As measured, AlNi (B2, Pm-3m) has a density of 5.9 g/cm³ (approximate). We ran r²SCAN on cubic AlNi [P213] and found that its lattice constant a is 4.575 Å, its density is 5.941 g/cm³, its mean distance to the nearest neighbour is 2.389 Å and its mean distance from Ni to its 7 nearest neighbours is 2.451 Å.

When Si(311) (d_slab = 9.8 Å, hydrogen termination) is calculated with r²SCAN, the surface energy relative to the bulk and H2 molecules is 0.386 J/m².

We ran r²SCAN on Mo6PtAg [Pm-3] and found that its lattice constant a is 5.003 Å.

We ran rev-vdW-DF2 on C(Se) in tetradymite-type Bi2Te2Se (substitution level 1/7) and found that its substitution energy is 5.73 eV.

We ran MS-PBEl on the (010) surface of YB2C [Pbam] (3.4 Å film) and found that its density of states within about 0.2 eV of the Fermi level is 0.449 states/eV per atom.

We ran BLYP on Se substituting for N (site 1 of 2) in Al5N4As [Cm] (1 in 12) and found that its density of states within about 0.4 eV of the Fermi level is 0.100 states/eV per atom.

We ran PET-OMat-S (machine-learned potential) on tetragonal MnZrGe [I4/mmm] and found that its formation energy is -0.60 eV per atom.

We ran r²SCAN on neutral Ru(Ta) in orthorhombic RuTaSi [Pnma] (24-atom supercell) and found that its mean outward shift of the defect site's first shell of neighbours is -0.028 Å and its largest shift of a host atom is 0.133 Å.

When Ti2WC2 [R3m] is calculated with r²SCAN+SOC, the density of states within about 0.4 eV of the Fermi level is 0.271 states/eV per atom.

We ran AM05 on Bi substituting for Ti in Mg2TiO4 [Pbam] (1 in 4) (remark: doubtful: it includes the strain energy of another functional's geometry) and found that its substitution energy is 7.18 eV.

We ran PBEsol+D3(BJ) on neutral H(i) in rhombohedral ZnSiO3 [R32] (vs. pure elements, 40 atoms/cell) (remark: doubtful: it includes the strain energy of another functional's geometry) and found that its formation energy is 3.17 eV.

When monoclinic GaPd6Ca2 [C2/m] is calculated with r²SCAN, the formation energy is -0.67 eV per atom.

We ran r²SCAN on neutral V(Na) in monoclinic Na2GeO3 [Cm] (36-atom supercell) and found that its calculated widest gap near the Fermi level is 3.688 eV and its calculated gap between filled and empty levels is 0.000 eV.

We ran HISS on rhombohedral HfSrP2(11-20) [R3m] (9.6 Å thin film) and found that its ionization energy is 3.73 eV.

We ran HSE on tetragonal Pt2YCa(110) [P4/mmm] (12.2 Å thin film) (remark: doubtful) and found that its density of states within about 0.2 eV of the Fermi level is 0.473 states/eV per atom.

When Mo(Hf) (14-fold site) in trigonal CoHf6P2 [P31m] (substitution level 1/18) is calculated with GAM, the density of states within about 0.4 eV of the Fermi level is 0.637 states/eV per atom.

We ran HSEsol on Hf(Ta) (site 1 of 2) in trigonal ordered TiTa0.5Nb0.5C [P3m1] (with 25% hafnium) and found that its density of states within about 0.4 eV of the Fermi level is 0.554 states/eV per atom.

When a (111) surface slab of In3Yb (ca. 8 Å thick, outermost indium exchanged for tin) is calculated with r²SCAN, the work function is 3.96 eV.

When Ga(Cu) (site 3 of 3) in tetragonal Zn4Cu3Ag [P4/mmm] (substitution level 1/12) is calculated with r²SCAN+D3(BJ)-ATM, the density of states within about 0.4 eV of the Fermi level is 0.244 states/eV per atom.

When hexagonal AlZr3N2 [P63/mmc] is calculated with GGA-PBEsol, the density of states within about 0.4 eV of the Fermi level is 0.453 states/eV per atom.

When neutral V(Pt) (next to 3 Pt) in hexagonal SnPt3La2 [P63/mmc] (36-atom supercell) is calculated with HSE12, the density of states within about 0.4 eV of the Fermi level is 0.461 states/eV per atom.

We ran r²SCAN on monoclinic ordered In0.25Al0.75P(010) [Cm] (3.9 Å thin film) and found that its ionization energy is 6.08 eV.

When the (10-10) surface of Ca2Pd4InSn [P-3m1] (11.8 Å film) is calculated with r²SCAN+SOC, the density of states within about 0.2 eV of the Fermi level is 0.498 states/eV per atom.

When the (11-20) surface of RuCoNi2 [R-3m] (6.3 Å film) is calculated with HSE, the magnetic moment is 1.25 μB per atom.

We ran SOGGA on neutral V(Ba) (site 3 of 3) in monoclinic Bi2Ba4O [P21/m] (28-atom supercell) (remark: doubtful: the moment doesn't fit the electron count, so bands are partly filled on this k-mesh) and found that its net spin moment of the cell is 0.714 μB and its largest spin moment on one atom is 0.091 μB.

We ran r²SCAN on Y substituting for Ta (site 1 of 2) in BiTaO4 [P-1] (1 in 4) and found that its lattice constant a is 5.457 Å, its lattice constant b is 7.967 Å, its lattice constant c is 7.749 Å, its mean distance from the doped site to its 6 nearest neighbours is 2.241 Å and its change in volume per atom is 1.587 %.

We ran r²SCAN on the (11-20) surface of CaLa2P [R-3m] (6.0 Å film) and found that its surface energy is 0.79 J/m².

We ran r²SCAN on the (100) surface of Ni7Ge2Si [I4/mmm] (3.6 Å film) and found that its surface energy is 1.86 J/m².

When the (001) surface of CrRh2 [I41/amd] (22.6 Å film) is calculated with r²SCAN (remark: doubtful), the work function is 4.75 eV.

We ran HISS on TiTaW [P3m1] and found that its density of states within about 0.4 eV of the Fermi level is 0.678 states/eV per atom.

When tetragonal PtIrYSi2(100) [P4/nmm] (6.1 Å thin film) is calculated with GGA-PBEsol, the surface energy is 1.98 J/m².

We ran HSE on benitoite-type BaSi4O9 and found that its lattice constant a is 6.509 Å and its lattice constant c is 9.376 Å.